First-principles data

amorphous In-Ga-Zn oxide (In:Ga:Zn = 1:3:2), Ga atom (with a share of the trapped electrons; neighbours O at 1.94, 1.97 and 1.98 Å; nearest metal Zn at 2.46 Å; 1.47 Å from the defect) at an O vacancy (charge 0; the missing O was bonded to 1 In, 1 Ga and 2 Zn; nearest metals Ga at 1.5 Å, Zn at 1.5 Å, Zn at 2.3 Å, In at 2.7 Å and Ga at 3.4 Å) by r2SCAN ΔSCF (remark: not checked against measurements; a learned potential made the glass) → core-electron binding energy shift ΔCEBE of Ga 2p from the Ga mean in the defect-free film -0.12 eV